Computed values

Q: What does PET-OMat-S (machine-learned potential) give for a neutral Sn interstitial in Sn3Si4 (space group C2/m) (42-atom cell, Si-rich) (remark: doubtful: the cell, or its vacuum, may be too small for this result)?
A: The formation energy E_f is 2.2 eV.

Task: estimate the r2SCAN result for ordered NiGe0.5Si0.5 (space group Pmc21).
Answer: enthalpy of formation -0.4 eV/atom

Task: estimate the PBEsol result for the (010) surface of Nb5Cr (space group Cmmm) (20.0 Å film).
Answer: density of states N(E) averaged over approximately EF ± 0.2 eV 1.208 states/eV per atom

Q: What does PBEsol give for La4Al3GaO12 (space group P-1)?
A: The mean electronic dielectric constant ε∞ is 4.831 and the static refractive index n(0) averaged over directions is 2.198.

Task: estimate the PBEsol result for ScAg3AsPO8 (space group Cm) (remark: doubtful: the cell and its end members may not have kept one structure).
Answer: ΔH_mix relative to ScAg3As2O8 (C2/m) and ScAg3P2O8 (C2/m) 2.647 meV/atom

Q: What does r2SCAN+rVV10 give for Y2SiSe (space group R-3m)?
A: The mean atomic volume is 25 Å^3/atom.

Q: What does mBEEF give for a (0 0 1)-oriented surface of Hf2Au8Zn (space group Immm) (6.3 Å film)?
A: The calculated band gap is 0.0 eV.

Task: estimate the r2SCAN+SOC result for Hf20MoGe11 (space group Amm2).
Answer: density of states N(E) averaged over approximately EF ± 0.4 eV 0.547 states/eV per atom

Q: What does vdW-DF-cx give for a (1 1 0)-oriented surface of rock-salt indium(III) arsenide (4.0 Å film)?
A: The density of states N(E) averaged over approximately EF ± 0.2 eV is 0.365 states/eV per atom.

Task: estimate the LDA result for a neutral Rh-on-Mg antisite (RhMg) in MgHfRh4Zn2 (space group P4/mmm) (32-atom cell, from the pure elements) (remark: doubtful: it includes the strain energy of another functional's geometry).
Answer: formation energy E_f 1.9 eV

Q: What does PBEsol give for BaPt4Si4 (space group I4/m)?
A: The lowest zone-center optical phonon frequency (negative if imaginary) is 33.05 cm^-1.

Task: estimate the BEEF-vdW result for a neutral native O interstitial (O(i)) in LiVO2 (space group I41/amd) (32-atom cell, from the pure elements) (remark: doubtful: it includes the strain energy of another functional's geometry).
Answer: formation energy E_f 1.8 eV

Task: estimate the HSE06 result for a (11-20)-oriented surface of CsSnBi (space group P63mc) (9.2 Å film).
Answer: calculated band gap 0.8 eV

Task: estimate the SOGGA result for a Cd-for-In substitution (CdIn) in LaScIn (space group P4/nmm) (1 in 8) (remark: doubtful: it includes the strain energy of another functional's geometry).
Answer: ΔE_sub 0.7 eV

Task: estimate the HSE06 result for L12 Pt3Ag (space group Pm-3m).
Answer: density of states N(E) averaged over approximately EF ± 0.4 eV 0.638 states/eV per atom

Q: What does PBEsol give for a Cd-for-Al substitution (CdAl) (6-fold site) in CaY2Cu2Al7 (space group R-3m) (1 in 28)?
A: The density of states N(E) averaged over approximately EF ± 0.4 eV is 0.414 states/eV per atom.

Task: estimate the r2SCAN result for a Cd-for-Zn substitution (CdZn) (site 2 of 3) in zinc silicate-V (1 in 8).
Answer: length of lattice vector a 5.788 Å, b lattice parameter 11.57 Å, unit cell dimension c 8.485 Å, average of the 6 shortest interatomic distances from the doping site 2.241 Å and volume change per atom 2.730 %

Task: estimate the HISS result for a Ni-for-Pt substitution (NiPt) in BaMgPt2In (space group I-4m2) (25% Ni).
Answer: density of states N(E) averaged over approximately EF ± 0.4 eV 0.409 states/eV per atom

Task: estimate the HISS result for a (11-20)-oriented surface of CsLaTe2 (space group R3m) (7.0 Å film) (remark: doubtful: it includes the strain energy of another functional's geometry).
Answer: γ_surf 0.5 J m-2

Q: What does r2SCAN give for TiGeO4 (space group P21/c)?
A: The mean atomic volume is 10 Å^3/atom.

Q: What does MACE-MPA-0 (machine-learned potential) give for WPd2Ag (space group P4/mmm)?
A: The C44 is 66.63 GPa and the Poisson's ratio (Voigt–Reuss–Hill average) is 0.326.

Q: What does r2SCAN give for Mg substituting for Al (next to 1 N) in Ga2Al3N3P2 (space group R3m) (1 in 12)?
A: The density of states N(E) averaged over approximately EF ± 0.4 eV is 0.085 states/eV per atom.

Task: estimate the PBEsol result for the (11-20) surface of Na2AgAuTe2 (space group P-6m2) (7.0 Å film).
Answer: γ_surf 0.4 J m-2

Task: estimate the HSE06 result for a (10-10)-oriented surface of HfCu2Al (space group P63/mmc) (10.8 Å film).
Answer: density of states N(E) averaged over approximately EF ± 0.2 eV 0.361 states/eV per atom